First-principles data

1. Co5Ti6 (Immm): HSEsol density of states within about 0.4 eV of the Fermi level 0.705 states/eV per atom
2. Rh2CoBi (I4/mmm), uud state: r2SCAN meta-GGA density of states within about 0.4 eV of the Fermi level 0.449 states/eV per atom, spin polarisation near the Fermi level -2.93 %, largest spin moment on one atom 2.113 μB, energy relative to the parallel start 73.10 meV per Co atom